DFT results

Q: What does GFN1-xTB (tight binding) give for rhombohedral indium gallium aluminum phosphide In2GaAlP4 (space group No. 160) (+1.2% [11-20] uniaxial strain)?
A: The total energy per atom referenced to zero strain is 0.815 meV atom⁻¹ and the uniaxial stress (+ tensile, − compressive) is 0.971 GPa.

Q: What does PET-OMAD-S (machine-learned potential) give for Nb5N6 (space group P63/mcm) (+1.2% uniaxial strain along [11-20])?
A: The total energy per atom referenced to zero strain is 1.707 meV atom⁻¹ and the uniaxial stress (+ tensile, − compressive) is 4.219 GPa.

Task: estimate the PBE+D3(BJ) result for 1T-HfSe2 (space group P-3m1) (+1.5% biaxial strain in the (0001) plane).
Answer: total energy per atom referenced to zero strain 4.019 meV atom⁻¹ and half-trace of the in-plane stress tensor (compression negative) 2.001 GPa

Q: What does r2SCAN meta-GGA give for orthorhombic tungsten molybdenum silicide W2MoSi6 (space group No. 21) (+1.6% (100) biaxial strain, out-of-plane dimension fixed)?
A: The total energy per atom referenced to zero strain is 11.88 meV atom⁻¹ and the half-trace of the in-plane stress tensor (compression negative) is 8.696 GPa.

Task: estimate the PET-OMat-S (machine-learned potential) result for GaIn3O6 (space group Pm) (+3% uniaxial strain along [100], other dimensions held).
Answer: total energy per atom referenced to zero strain 8.335 meV atom⁻¹ and uniaxial stress (+ tensile, − compressive) 6.640 GPa

Task: estimate the PET-MAD-S 1.6 (machine-learned potential) result for trigonal gallium aluminum nitride GaAlN2 (space group No. 156) (-0.75% [11-20] uniaxial strain).
Answer: total energy per atom referenced to zero strain 0.582 meV atom⁻¹ and uniaxial stress (+ tensile, − compressive) -2.345 GPa

Q: What does rev-vdW-DF2 give for monoclinic Ge4SSe2Te (space group No. 6) (+3% [001] uniaxial strain)?
A: The total energy per atom referenced to zero strain is 2.245 meV atom⁻¹ and the uniaxial stress (+ tensile, − compressive) is 0.989 GPa.

Task: estimate the RPBE result for tetragonal hafnium titanate (space group No. 119) (+1.5% equibiaxial strain in (110)).
Answer: total energy per atom referenced to zero strain 3.333 meV atom⁻¹ and half-trace of the in-plane stress tensor (compression negative) 2.672 GPa

Q: What does PET-OMat-S (machine-learned potential) give for RhCo4Ni (space group Cm) (+1% biaxial strain in the (001) plane)?
A: The total energy per atom referenced to zero strain is 2.064 meV atom⁻¹ and the half-trace of the in-plane stress tensor (compression negative) is 2.773 GPa.

Task: estimate the PET-OMAD-S (machine-learned potential) result for rhombohedral La2NP (space group No. 166) (+1% equibiaxial strain in (0001)).
Answer: total energy per atom referenced to zero strain 1.704 meV atom⁻¹ and half-trace of the in-plane stress tensor (compression negative) 1.253 GPa

Task: estimate the PET-OMat-S (machine-learned potential) result for delafossite copper aluminum oxide (space group No. 166) (-0.8% equibiaxial strain in (0001)).
Answer: total energy per atom referenced to zero strain 1.358 meV atom⁻¹ and half-trace of the in-plane stress tensor (compression negative) -2.732 GPa

Task: estimate the non-SCC DFTB (tight binding) result for hexagonal silica (space group No. 180) (-1.2% equibiaxial strain in (10-10)).
Answer: total energy per atom referenced to zero strain 2.559 meV atom⁻¹ and half-trace of the in-plane stress tensor (compression negative) -2.626 GPa

Task: estimate the DFT (PBEsol) result for rhombohedral magnesium cadmium sulfide MgCd3S4 (space group No. 160) (+1.6% [0001] uniaxial strain).
Answer: total energy per atom referenced to zero strain 1.218 meV atom⁻¹ and uniaxial stress (+ tensile, − compressive) 1.123 GPa

Q: What does r2SCAN meta-GGA give for Ag3CuI4 (space group P-43m) (+0.8% biaxial strain in the (110) plane) (remark: doubtful: it includes the strain energy of another functional's geometry)?
A: The total energy per atom referenced to zero strain is 1.636 meV atom⁻¹.

Q: What does PET-OMat-S (machine-learned potential) give for Laves phase Bi2Rb (+2% (001) biaxial strain, out-of-plane dimension fixed)?
A: The total energy per atom referenced to zero strain is 6.460 meV atom⁻¹ and the half-trace of the in-plane stress tensor (compression negative) is 1.286 GPa.

Task: estimate the DFT (PBE) result for HfV2H4 (space group I41/a) (+2% biaxial strain in the (100) plane, other dimensions held) (remark: doubtful).
Answer: total energy per atom referenced to zero strain 7.112 meV atom⁻¹

Task: estimate the Stillinger-Weber (force field) result for a sheet of W3MoS7Te (-2.4% biaxial strain in its plane).
Answer: total energy per atom referenced to zero strain 15.51 meV atom⁻¹ and mean normal membrane stress (tension positive) -3.752 N/m

Q: What does r2SCAN meta-GGA give for FeNbSe4 (space group Cm) (+1% biaxial strain in the (100) plane) (remark: doubtful: it includes the strain energy of another functional's geometry)?
A: The total energy per atom referenced to zero strain is -4.142 meV atom⁻¹.

Q: What does DFT (PBEsol) give for IrSi (space group P213) (-0.5% uniaxial strain along [001])?
A: The total energy per atom referenced to zero strain is 0.267 meV atom⁻¹ and the uniaxial stress (+ tensile, − compressive) is -1.267 GPa.

Task: estimate the EAM (force field) result for eta2-AlCu (space group No. 12) (+2.4% equibiaxial strain in (100)).
Answer: total energy per atom referenced to zero strain 9.850 meV atom⁻¹ and half-trace of the in-plane stress tensor (compression negative) 4.483 GPa

Q: What does DFT (PBE) give for orthorhombic PZT 50/50 (space group No. 25) (+3.6% equibiaxial strain in (001))?
A: The total energy per atom referenced to zero strain is 14.85 meV atom⁻¹ and the half-trace of the in-plane stress tensor (compression negative) is 5.264 GPa.

Task: estimate the SevenNet-l3i5 (machine-learned potential) result for trigonal intermetallic Ta2TiCo9 (space group No. 164) (-1.2% [0001] uniaxial strain).
Answer: total energy per atom referenced to zero strain 1.348 meV atom⁻¹ and uniaxial stress (+ tensile, − compressive) -3.040 GPa

Task: estimate the PET-MAD-S 1.6 (machine-learned potential) result for tetragonal GeHfO8SiZr (space group No. 119) (+2.4% equibiaxial strain in (001)).
Answer: total energy per atom referenced to zero strain 14.58 meV atom⁻¹ and half-trace of the in-plane stress tensor (compression negative) 8.188 GPa

Task: estimate the SevenNet-l3i5 (machine-learned potential) result for SrPbTi2O6 (space group Pmm2) (+3.6% uniaxial strain along [010], other dimensions held).
Answer: total energy per atom referenced to zero strain 8.324 meV atom⁻¹ and uniaxial stress (+ tensile, − compressive) 5.067 GPa

Q: What does PET-OMat-S (machine-learned potential) give for trigonal ruthenium cobalt nickel silicide RuCoNiSi6 (space group No. 156) (+0.5% equibiaxial strain in (10-10))?
A: The total energy per atom referenced to zero strain is 0.362 meV atom⁻¹ and the half-trace of the in-plane stress tensor (compression negative) is 0.835 GPa.

Task: estimate the GFN1-xTB (tight binding) result for monoclinic Bi5SbSe4Te5 (space group No. 8) (-2.4% equibiaxial strain in (001)).
Answer: total energy per atom referenced to zero strain 6.610 meV atom⁻¹ and half-trace of the in-plane stress tensor (compression negative) -1.608 GPa

Task: estimate the SevenNet-l3i5 (machine-learned potential) result for rhombohedral AlBN2 (space group No. 160) (+2% equibiaxial strain in (0001)).
Answer: total energy per atom referenced to zero strain 10.98 meV atom⁻¹ and half-trace of the in-plane stress tensor (compression negative) 10.11 GPa

Task: estimate the Stillinger-Weber (force field) result for 6H-zinc sulfide (+1.6% equibiaxial strain in (0001)).
Answer: total energy per atom referenced to zero strain 2.895 meV atom⁻¹ and half-trace of the in-plane stress tensor (compression negative) 1.471 GPa

Task: estimate the PBE+D3(BJ) result for Td-tantalum iridium telluride (+2% (001) biaxial strain, out-of-plane dimension fixed).
Answer: total energy per atom referenced to zero strain 8.511 meV atom⁻¹ and half-trace of the in-plane stress tensor (compression negative) 2.605 GPa

Q: What does DFT (PBE) give for monoclinic hafnium tungsten titanium oxide Hf2WTiO8 (space group No. 12) (+0.8% equibiaxial strain in (010))?
A: The total energy per atom referenced to zero strain is 1.332 meV atom⁻¹ and the half-trace of the in-plane stress tensor (compression negative) is 2.687 GPa.

Task: estimate the r2SCAN meta-GGA result for cubic barium titanate (-3.6% [110] uniaxial strain).
Answer: total energy per atom referenced to zero strain 16.59 meV atom⁻¹ and uniaxial stress (+ tensile, − compressive) -11.80 GPa

Q: What does bond-order (force field) give for trigonal cadmium zinc telluride CdZn3Te4 (space group No. 156) (+1.2% equibiaxial strain in (0001))?
A: The total energy per atom referenced to zero strain is 1.965 meV atom⁻¹ and the half-trace of the in-plane stress tensor (compression negative) is 0.889 GPa.